First-principles data

LiTaN₂ [I4₁/amd, No. 141] was studied in r2SCAN+rVV10, where its volume equals 10.0 Å³/atom.
Within HSE06, BiGeO₂(AsO₄) [P1, No. 1] is found to have a calculated least direct gap of 5.17 eV, a density of 5.29 g/cm³ and an energy above competing phases of 88 meV/atom.